r2SCAN meta-GGA gives La$_{2}$Ni$_{3}$In$_{5}$ [Cmc2$_{1}$] a DOS at the Fermi level of 0.62 per eV per atom. r2SCAN meta-GGA predicts that La$_{4}$AuIn [P2$_{1}$/m] has a cell volume per atom of 31.7 Å³ per atom. r2SCAN meta-GGA gives PdPt$_{14}$Sb [Cmmm] an electronic density of states N(E$_{F}$) with SO coupling of 1.01 per eV per atom. r2SCAN meta-GGA gives cubic antiperovskite Mn$_{3}$CuN an elastic tensor component C$_{11}$ of 283 GPa, an elastic tensor component C$_{12}$ of 56.2 GPa and an elastic tensor component C$_{44}$ of 89.8 GPa. r2SCAN meta-GGA predicts that SrMgB$_{2}$O$_{5}$ [P2$_{1}$/c] has an elastic tensor component C$_{44}$ of 66.3 GPa, an elastic tensor component C$_{55}$ of 26.7 GPa, an elastic tensor component C$_{66}$ of 19.3 GPa, an elastic tensor component C$_{15}$ of -3.7 GPa, an elastic tensor component C$_{25}$ of -9.4 GPa and an elastic tensor component C$_{35}$ of -1.1 GPa. r2SCAN meta-GGA predicts that LaTaIr [P4/nmm] has an imaginary part of the interband dielectric function at 3 eV of 15 and an imaginary part of the interband dielectric function at 5 eV of 12. r2SCAN meta-GGA gives Ti$_{5}$Co$_{6}$Ga [Immm] a Ti–Co nearest-neighbor distance of 2.53 Å and a Co–Ga nearest-neighbor distance of 2.60 Å. HSE06 hybrid DFT predicts that K$_{2}$Cd$_{3}$F$_{8}$ [C2/m] has a computed VBM–CBM gap of 5.83 eV. r2SCAN meta-GGA predicts that Hf$_{4}$Ti$_{2}$Al$_{3}$C$_{3}$ [C2/c] has a cell volume per atom of 15.6 Å³ per atom. r2SCAN meta-GGA gives La$_{2}$Pt$_{4}$AuAl$_{3}$ [P$\bar{4}$m2] a DOS at the Fermi level of 0.41 per eV per atom. r2SCAN+U gives LuFe$_{2}$O$_{4}$ [C2/m] an elastic tensor component C$_{11}$ of 251 GPa, an elastic tensor component C$_{12}$ of 133 GPa, an elastic tensor component C$_{13}$ of 133 GPa, an elastic tensor component C$_{22}$ of 257 GPa, an elastic tensor component C$_{23}$ of 126 GPa and an elastic tensor component C$_{33}$ of 223 GPa. r2SCAN+rVV10 gives K$_{2}$PdICl$_{3}$ [Amm2] an electron effective mass along c of 0.39 mₑ, an electron effective mass along b of 0.68 mₑ and a conduction-band effective mass along a of 6.3 mₑ. r2SCAN+U+rVV10 predicts that MnTeF$_{2}$ [R$\bar{3}$m] has a computed VBM–CBM gap of 0.00 eV. r2SCAN meta-GGA gives Sc$_{3}$Zn [Immm] an avg. Bader vol. (Sc) of 16.2 Å³ and an avg. Bader vol. (Zn) of 31.4 Å³. r2SCAN meta-GGA predicts that RbScW2O8 [P-3m1] has an average Bader charge of Rb of 0.90 e, an average Bader charge of Sc of 2.21 e, an average Bader charge of W of 2.96 e and an average Bader charge of O of -1.13 e. r2SCAN meta-GGA gives SrCa$_{3}$Au [P2$_{1}$/m] an EFG tensor eigenvalue V$_{zz}$ for Sr of -1.86 ×10²¹ V/m², a quadrupole asymmetry parameter for strontium of 0.59, a magnitude of the Sr quadrupole coupling constant of 13.7 MHz and a Sr NQR frequency ν$_{NQR}$ (highest line) of 2.22 MHz.